Computed values

the reaction Mo(CH2CHCH2)4(g) + 2 H2(g) → Mo(s) + 6 C2H4(g) by RPBE//rev-vdW-DF2 (remark: this method missed its lab check, putting depositions too far uphill) => ZPE-uncorrected reaction energy (electronic energies only) -0.96 eV, Gibbs free energy change at 200 °C for gaseous reactants and products each at 1 bar -3.88 eV, Gibbs free energy change at 300 °C for gaseous reactants and products each at 1 bar -4.49 eV, Gibbs free energy change at 400 °C for gaseous reactants and products each at 1 bar -5.08 eV